DFT results

| crystal | system | functional | remark | interatomic Sn-F distance in the activated complex (bond made by the reaction) [Å] | O-H distance at the transition state (a bond that the reaction forms, shorter of two) [Å] | O-H distance at the transition state (a bond that the reaction forms, longer of two) [Å] | fluorine-hydrogen distance in the transition-state geometry, for the bond that breaks [Å] | oxygen-hydrogen distance in the transition-state geometry, for the bond that breaks [Å] | lower bound on the imaginary frequency of the transition state [1/cm] |
|---|---|---|---|---|---|---|---|---|---|
| fluorinated rutile SnO2(110) surface with 4.7 terminal and 4.7 bridging F atoms per nm² | etch step *SnF + *O + HF(g) + H2O(g) → *SnF-F + *O-H + H2O(g), where F is shared with Sn and Sn (HF splitting its H-F bond over SnF and O, with H2O as the proton's relay), in-plane supercell area: 1.29 nm2 | r²SCAN+rVV10 | sensitive to the slab's thickness; the saddle covers only a later part of the step | 3.66 | 0.99 | 2.91 | 1.93 | 0.98 | 131 |